Calculated properties

## β-silicon nitride, Pt in an interstitial position (Pt_i), defect charge q = 0, orientation-averaged
HSE06 (partly with r2SCAN force constants) + T-matrix and Boltzmann transport results
remark: the same calculation in r2SCAN missed its lab check; may not be converged in the phonon mesh; the change in the bonds probably reaches beyond the atoms calculated; this method makes the pure crystal's conductivity far too high
lattice thermal conductivity (LTC) with 1 × 10^17 defects/cm^3 at T = 300 K: 203 W m⁻¹ K⁻¹
lattice thermal conductivity at 300 K for a defect concentration of 1 × 10¹⁸ cm⁻³: 196 W m⁻¹ K⁻¹
lattice thermal conductivity at 300 K for a defect concentration of 1 × 10¹⁹ cm⁻³: 172 W m⁻¹ K⁻¹
300 K lattice thermal conductivity at a defect density of 1E20 cm-3: 102 W m⁻¹ K⁻¹
lattice thermal conductivity at 300 K for a defect concentration of 1 × 10²¹ cm⁻³: 28.2 W m⁻¹ K⁻¹

## 2H-aluminum nitride, Mo replacing Al (Mo_Al), charge +2, spin 1/2, about Cs symmetry, nucleus: Al with 4 N at 1.86 to 1.96 Å, 3.08 Å from the atom with the most spin, mean of 2 alike
r2SCAN on HSE06 geometries results
²⁷Al nuclear quadrupole coupling constant (NQCC): 9.48 MHz
net unpaired spin inside the atomic Voronoi polyhedron: 0.008 electrons

## ZrO2:Tb (18.8 cat%) in the monoclinic P21/c phase with compensating V_O on 4.69% of sites, fully relaxed, single Zr26Tb6O61 SQS
DFT-HSE06 results
one third of the trace of the static dielectric tensor at fixed strain: 18.8
minimum principal static dielectric constant (clamped, constant strain): 16.7
intermediate principal value of the clamped static dielectric tensor: 19.3
largest principal static dielectric constant at fixed strain: 20.4

## initially clean Mo(110) surface with N at a coverage of 14.3 × 10¹⁴ cm⁻², recoil ejection of N from the surface, T = 0 K, cell area A = 0.84 nm², E_recoil = 8.372 eV, outward and ⊥ surface, outermost N bound to 2 substrate Mo atoms, single trajectory
r2SCAN molecular dynamics results
change in potential energy ΔU at t = 5.23 fs: 2.03 eV
change in potential energy ΔU at t = 11.66 fs: 4.37 eV
change in potential energy ΔU at t = 19.66 fs: 5.47 eV
change in potential energy ΔU at t = 29.15 fs: 6.07 eV
change in potential energy ΔU at t = 39.94 fs: 6.48 eV
change in potential energy ΔU at t = 53.88 fs: 6.76 eV